Calculated properties

NiRh5Al4 (space group P4/mmm, tetragonal) / DFT (r2SCAN) / Ni 3d partial density of states at the Fermi level per eV per Ni atom: 0.95 / Rh 4d partial density of states at the Fermi level per eV per Rh atom: 0.33 / Al 3p partial density of states at the Fermi level per eV per Al atom: 0.086
Sr2InTeSe5 (space group Cmc21, orthorhombic) / r2SCAN+rVV10 / Sr 4d partial density of states at the Fermi level per eV per Sr atom: 0.014 / In 5s partial density of states at the Fermi level per eV per In atom: 0.003 / In 5p partial density of states at the Fermi level per eV per In atom: 0.006 / Te 5s partial density of states at the Fermi level per eV per Te atom: 0.007 / Te 5p partial density of states at the Fermi level per eV per Te atom: 0.22 / Se 4p partial density of states at the Fermi level per eV per Se atom: 0.039
K3ZnF6 (space group P21/c, monoclinic) / DFT (r2SCAN) / Zn 3d partial density of states at the Fermi level per eV per Zn atom: 1.69 / F 2p partial density of states at the Fermi level per eV per F atom: 0.84
EuNiH3 (space group Pm-3m, cubic) / DFT (r2SCAN) / Eu 5d partial density of states at the Fermi level per eV per Eu atom: 0.21 / Eu 4f partial density of states at the Fermi level per eV per Eu atom: 1.44 / Ni 3d partial density of states at the Fermi level per eV per Ni atom: 0.37 / H 1s partial density of states at the Fermi level per eV per H atom: 0.033
Nb2BN (space group Cmcm) / DFT (r2SCAN) / Nb 4d partial density of states at the Fermi level per eV per Nb atom: 0.43 / B 2p partial density of states at the Fermi level per eV per B atom: 0.047 / N 2p partial density of states at the Fermi level per eV per N atom: 0.083
Sc3MgN (space group Cm, monoclinic) / DFT (r2SCAN) / Sc 3d partial density of states at the Fermi level per eV per Sc atom: 1.00 / N 2p partial density of states at the Fermi level per eV per N atom: 0.051
L10 PtZn (space group P4/mmm, tetragonal) / DFT (r2SCAN) / Pt 5d partial density of states at the Fermi level per eV per Pt atom: 0.17 / Zn 3d partial density of states at the Fermi level per eV per Zn atom: 0.008
Ba3Pd7Au2 (space group R-3m, rhombohedral) / DFT (r2SCAN) / Ba 5d partial density of states at the Fermi level per eV per Ba atom: 0.11 / Pd 4d partial density of states at the Fermi level per eV per Pd atom: 0.21 / Au 5d partial density of states at the Fermi level per eV per Au atom: 0.031